DFT results

compound, symmetry, system, theory, remark, result
ScPt2Si, Cmcm, electrons, r2SCAN with spin–orbit coupling, "The undoped crystal's own electrons and holes change the coefficient by 10 μV/K or more up to 10²¹ per cm³ at 300 K, up to 10²¹ at 600 K and up to 10²¹ at 900 K, and the second set's often at heavier doping and lower temperature too. Those values, of which some even have their sign reversed, hang on the overlap, and on giving electrons and holes the same relaxation time", Seebeck coefficient α for a doping density of 1e+18/cm³ at 300 K 4 μV K⁻¹; Seebeck coefficient α for a doping density of 1e+19/cm³ at 300 K 4 μV K⁻¹; Seebeck coefficient α for a doping density of 1e+20/cm³ at 300 K 4 μV K⁻¹; Seebeck coefficient α for a doping density of 1e+21/cm³ at 300 K 3 μV K⁻¹
tetragonal ordered BaZr0.5Ti0.5N2, No. 99, positive charge carriers (holes), HSE06 with spin–orbit coupling, -, Seebeck coefficient α for a doping density of 1e+18/cm³ at 300 K 536 μV K⁻¹; Seebeck coefficient α for a doping density of 1e+19/cm³ at 300 K 340 μV K⁻¹; Seebeck coefficient α for a doping density of 1e+20/cm³ at 300 K 165 μV K⁻¹; Seebeck coefficient α for a doping density of 1e+21/cm³ at 300 K 94 μV K⁻¹
monoclinic Ag2SeF6, No. 12, positive charge carriers (holes), r2SCAN with spin–orbit coupling, -, Seebeck coefficient α for a doping density of 1e+18/cm³ at 300 K 584 μV K⁻¹; Seebeck coefficient α for a doping density of 1e+19/cm³ at 300 K 387 μV K⁻¹; Seebeck coefficient α for a doping density of 1e+20/cm³ at 300 K 198 μV K⁻¹; Seebeck coefficient α for a doping density of 1e+21/cm³ at 300 K 63 μV K⁻¹
tetragonal ordered CuGa0.5Al0.5Te2, No. 121, positive charge carriers (holes), r2SCAN with spin–orbit coupling, "The undoped crystal's own electrons and holes change the coefficient by 10 μV/K or more up to 10¹⁸ per cm³ at 600 K and up to 10¹⁹ at 900 K, and the second set's often at heavier doping and lower temperature too. Those values, of which some even have their sign reversed, hang on the gap, and on giving electrons and holes the same relaxation time. r2SCAN usually makes a gap too narrow. HSE06 gives these bands a gap of 0.88 eV", Seebeck coefficient α for a doping density of 1e+18/cm³ at 300 K 418 μV K⁻¹; Seebeck coefficient α for a doping density of 1e+19/cm³ at 300 K 240 μV K⁻¹; Seebeck coefficient α for a doping density of 1e+20/cm³ at 300 K 101 μV K⁻¹; Seebeck coefficient α for a doping density of 1e+21/cm³ at 300 K 36 μV K⁻¹
orthorhombic NaCa4(BO3)3, No. 40, negative charge carriers (e⁻), r2SCAN with spin–orbit coupling, -, Seebeck coefficient α for a doping density of 1e+18/cm³ at 300 K -422 μV K⁻¹; Seebeck coefficient α for a doping density of 1e+19/cm³ at 300 K -230 μV K⁻¹; Seebeck coefficient α for a doping density of 1e+20/cm³ at 300 K -78 μV K⁻¹
orthorhombic Al3O3N, No. 62, positive charge carriers (holes), r2SCAN with spin–orbit coupling, -, Seebeck coefficient α for a doping density of 1e+18/cm³ at 300 K 628 μV K⁻¹; Seebeck coefficient α for a doping density of 1e+19/cm³ at 300 K 430 μV K⁻¹; Seebeck coefficient α for a doping density of 1e+20/cm³ at 300 K 238 μV K⁻¹; Seebeck coefficient α for a doping density of 1e+21/cm³ at 300 K 85 μV K⁻¹
monoclinic In2P2O7, No. 14, negative charge carriers (e⁻), HSE06 with spin–orbit coupling, -, Seebeck coefficient α for a doping density of 1e+18/cm³ at 300 K -555 μV K⁻¹; Seebeck coefficient α for a doping density of 1e+19/cm³ at 300 K -358 μV K⁻¹; Seebeck coefficient α for a doping density of 1e+20/cm³ at 300 K -174 μV K⁻¹; Seebeck coefficient α for a doping density of 1e+21/cm³ at 300 K -53 μV K⁻¹
monoclinic SrSn(PO4)2, No. 15, negative charge carriers (e⁻), HSE06 with spin–orbit coupling, -, Seebeck coefficient α for a doping density of 1e+18/cm³ at 300 K -437 μV K⁻¹; Seebeck coefficient α for a doping density of 1e+19/cm³ at 300 K -244 μV K⁻¹; Seebeck coefficient α for a doping density of 1e+20/cm³ at 300 K -87 μV K⁻¹; Seebeck coefficient α for a doping density of 1e+21/cm³ at 300 K -21 μV K⁻¹
PdGeS, Pca21, holes, HSE06 with spin–orbit coupling, -, Seebeck coefficient α for a doping density of 1e+18/cm³ at 300 K 502 μV K⁻¹; Seebeck coefficient α for a doping density of 1e+19/cm³ at 300 K 305 μV K⁻¹; Seebeck coefficient α for a doping density of 1e+20/cm³ at 300 K 127 μV K⁻¹; Seebeck coefficient α for a doping density of 1e+21/cm³ at 300 K 61 μV K⁻¹
trigonal Ag2ScInO4, No. 164, positive charge carriers (holes), r2SCAN with spin–orbit coupling, "The undoped crystal's own electrons and holes change the coefficient by 10 μV/K or more up to 10¹⁸ per cm³ at 900 K, and the second set's often at heavier doping and lower temperature too. Those values hang on the gap, and on giving electrons and holes the same relaxation time. r2SCAN usually makes a gap too narrow. HSE06 gives these bands a gap of 2.16 eV", Seebeck coefficient α for a doping density of 1e+18/cm³ at 300 K 701 μV K⁻¹; Seebeck coefficient α for a doping density of 1e+19/cm³ at 300 K 502 μV K⁻¹; Seebeck coefficient α for a doping density of 1e+20/cm³ at 300 K 307 μV K⁻¹; Seebeck coefficient α for a doping density of 1e+21/cm³ at 300 K 129 μV K⁻¹
monoclinic UO2(H2AsO4)2·H2O, No. 15, positive charge carriers (holes), r2SCAN with spin–orbit coupling, "The holes are so heavy that they may hop rather than move in bands, which the calculation assumes", Seebeck coefficient α for a doping density of 1e+18/cm³ at 300 K 690 μV K⁻¹; Seebeck coefficient α for a doping density of 1e+19/cm³ at 300 K 492 μV K⁻¹; Seebeck coefficient α for a doping density of 1e+20/cm³ at 300 K 294 μV K⁻¹; Seebeck coefficient α for a doping density of 1e+21/cm³ at 300 K 98 μV K⁻¹
orthorhombic La2SnO2S3, No. 62, positive charge carriers (holes), r2SCAN with spin–orbit coupling, -, Seebeck coefficient α for a doping density of 1e+18/cm³ at 300 K 492 μV K⁻¹; Seebeck coefficient α for a doping density of 1e+19/cm³ at 300 K 299 μV K⁻¹; Seebeck coefficient α for a doping density of 1e+20/cm³ at 300 K 146 μV K⁻¹; Seebeck coefficient α for a doping density of 1e+21/cm³ at 300 K 79 μV K⁻¹
monoclinic ordered CuInTe0.5S1.5, No. 5, negative charge carriers (e⁻), HSE06 with spin–orbit coupling, -, Seebeck coefficient α for a doping density of 1e+18/cm³ at 300 K -238 μV K⁻¹; Seebeck coefficient α for a doping density of 1e+19/cm³ at 300 K -86 μV K⁻¹; Seebeck coefficient α for a doping density of 1e+20/cm³ at 300 K -25 μV K⁻¹
monoclinic Ba5SrO6, No. 12, negative charge carriers (e⁻), HSE06 with spin–orbit coupling, -, Seebeck coefficient α for a doping density of 1e+18/cm³ at 300 K -514 μV K⁻¹; Seebeck coefficient α for a doping density of 1e+19/cm³ at 300 K -318 μV K⁻¹; Seebeck coefficient α for a doping density of 1e+20/cm³ at 300 K -139 μV K⁻¹; Seebeck coefficient α for a doping density of 1e+21/cm³ at 300 K -33 μV K⁻¹
monoclinic ordered Ta0.25Nb0.75VO5, No. 6, negative charge carriers (e⁻), HSE06 with spin–orbit coupling, -, Seebeck coefficient α for a doping density of 1e+18/cm³ at 300 K -494 μV K⁻¹; Seebeck coefficient α for a doping density of 1e+19/cm³ at 300 K -302 μV K⁻¹; Seebeck coefficient α for a doping density of 1e+20/cm³ at 300 K -138 μV K⁻¹; Seebeck coefficient α for a doping density of 1e+21/cm³ at 300 K -41 μV K⁻¹
cubic BaLa2O4, No. 227, negative charge carriers (e⁻), r2SCAN with spin–orbit coupling, -, Seebeck coefficient α for a doping density of 1e+18/cm³ at 300 K -411 μV K⁻¹; Seebeck coefficient α for a doping density of 1e+19/cm³ at 300 K -220 μV K⁻¹; Seebeck coefficient α for a doping density of 1e+20/cm³ at 300 K -74 μV K⁻¹; Seebeck coefficient α for a doping density of 1e+21/cm³ at 300 K -44 μV K⁻¹
Hg3BeSe4, I-42m, holes, HSE06 with spin–orbit coupling, -, Seebeck coefficient α for a doping density of 1e+18/cm³ at 300 K 429 μV K⁻¹; Seebeck coefficient α for a doping density of 1e+19/cm³ at 300 K 254 μV K⁻¹; Seebeck coefficient α for a doping density of 1e+20/cm³ at 300 K 126 μV K⁻¹; Seebeck coefficient α for a doping density of 1e+21/cm³ at 300 K 46 μV K⁻¹
rhombohedral boron subphosphide, No. 166, positive charge carriers (holes), HSE06 with spin–orbit coupling, -, Seebeck coefficient α for a doping density of 1e+18/cm³ at 300 K 432 μV K⁻¹; Seebeck coefficient α for a doping density of 1e+19/cm³ at 300 K 239 μV K⁻¹; Seebeck coefficient α for a doping density of 1e+20/cm³ at 300 K 95 μV K⁻¹; Seebeck coefficient α for a doping density of 1e+21/cm³ at 300 K 79 μV K⁻¹
half-Heusler DyNiSb, -, negative charge carriers (e⁻), r2SCAN with spin–orbit coupling, "The undoped crystal's own electrons and holes change the coefficient by 10 μV/K or more up to 10¹⁹ per cm³ at 600 K and up to 10²⁰ at 900 K, and the second set's often at heavier doping and lower temperature too. Those values, of which some even have their sign reversed, hang on the gap, and on giving electrons and holes the same relaxation time. In the DFT code and without spin-orbit coupling, HSE06 gives these bands a gap of 0.45 eV", Seebeck coefficient α for a doping density of 1e+18/cm³ at 300 K -611 μV K⁻¹; Seebeck coefficient α for a doping density of 1e+19/cm³ at 300 K -414 μV K⁻¹; Seebeck coefficient α for a doping density of 1e+20/cm³ at 300 K -219 μV K⁻¹; Seebeck coefficient α for a doping density of 1e+21/cm³ at 300 K -62 μV K⁻¹
Rb2SiS3, C2/m, holes, HSE06 with spin–orbit coupling, -, Seebeck coefficient α for a doping density of 1e+18/cm³ at 300 K 652 μV K⁻¹; Seebeck coefficient α for a doping density of 1e+19/cm³ at 300 K 454 μV K⁻¹; Seebeck coefficient α for a doping density of 1e+20/cm³ at 300 K 266 μV K⁻¹; Seebeck coefficient α for a doping density of 1e+21/cm³ at 300 K 112 μV K⁻¹
monoclinic Cd2UO5, No. 15, positive charge carriers (holes), r2SCAN with spin–orbit coupling, -, Seebeck coefficient α for a doping density of 1e+18/cm³ at 300 K 691 μV K⁻¹; Seebeck coefficient α for a doping density of 1e+19/cm³ at 300 K 492 μV K⁻¹; Seebeck coefficient α for a doping density of 1e+20/cm³ at 300 K 295 μV K⁻¹; Seebeck coefficient α for a doping density of 1e+21/cm³ at 300 K 104 μV K⁻¹
tetragonal Ca4In2N, No. 141, negative charge carriers (e⁻), r2SCAN with spin–orbit coupling, "The undoped crystal's own electrons and holes change the coefficient by 10 μV/K or more up to 10²¹ per cm³ at 300 K, up to 10²¹ at 600 K and up to 10²¹ at 900 K, and the second set's often at heavier doping and lower temperature too. Those values, of which some even have their sign reversed, hang on the overlap, and on giving electrons and holes the same relaxation time. r2SCAN can close a real gap. HSE06 gives these bands no gap", Seebeck coefficient α for a doping density of 1e+18/cm³ at 300 K 12 μV K⁻¹; Seebeck coefficient α for a doping density of 1e+19/cm³ at 300 K 12 μV K⁻¹; Seebeck coefficient α for a doping density of 1e+20/cm³ at 300 K 11 μV K⁻¹; Seebeck coefficient α for a doping density of 1e+21/cm³ at 300 K 9 μV K⁻¹
tetragonal CaLa2S2F4, No. 139, negative charge carriers (e⁻), HSE06 with spin–orbit coupling, -, Seebeck coefficient α for a doping density of 1e+18/cm³ at 300 K -431 μV K⁻¹; Seebeck coefficient α for a doping density of 1e+19/cm³ at 300 K -239 μV K⁻¹; Seebeck coefficient α for a doping density of 1e+20/cm³ at 300 K -86 μV K⁻¹
FeGeS, P21/c, holes, r2SCAN with spin–orbit coupling, "The undoped crystal's own electrons and holes change the coefficient by 10 μV/K or more up to 10¹⁹ per cm³ at 600 K and up to 10²⁰ at 900 K, and the second set's often at heavier doping and lower temperature too. Those values, of which some even have their sign reversed, hang on the gap, and on giving electrons and holes the same relaxation time. r2SCAN usually makes a gap too narrow", Seebeck coefficient α for a doping density of 1e+18/cm³ at 300 K 754 μV K⁻¹; Seebeck coefficient α for a doping density of 1e+19/cm³ at 300 K 556 μV K⁻¹; Seebeck coefficient α for a doping density of 1e+20/cm³ at 300 K 359 μV K⁻¹; Seebeck coefficient α for a doping density of 1e+21/cm³ at 300 K 172 μV K⁻¹